Simulation summary

When Mn3Ni3SbAs2 (space group No. 156) is calculated with r²SCAN, the density is 7.30 g/cm³, the energy above competing phases is 14 meV/atom, the cohesive energy is 3.94 eV/atom and the states at Fermi level is 0.30 per eV per atom.
When Li3H(NH2)2 (space group No. 1) is calculated with r²SCAN, the density is 1.03 g/cm³, the energy above competing phases is 47 meV/atom and the cohesive energy is 3.10 eV/atom.
We ran PBE on C14 zirconium dialuminide and found that its density is 4.53 g/cm³, its energy above competing phases is -37 meV/atom, its cohesive energy is 4.89 eV/atom and its states at Fermi level is 0.35 per eV per atom. In the lab, it shows a density of 4.561 g/cm³ (X-ray density).
When Na2La3Fe3O12 (space group P1) is calculated with r²SCAN+U, the density is 5.80 g/cm³, the energy above competing phases is 48 meV/atom and the states at Fermi level is 0.07 per eV per atom.